Zn2Pt2SnO8 (space group Pnnm, #58) / r2SCAN meta-GGA / calculated density 7.99 g/cm^3 / energy relative to the most stable decomposition products 86 meV atom⁻¹ / cohesive energy E_c 4.25 eV atom⁻¹
Ga6TeSe4S4 (space group Pmmn) / a fit to the RPA's screening (on r2SCAN's bands) / range-separation parameter 1.22 Å⁻¹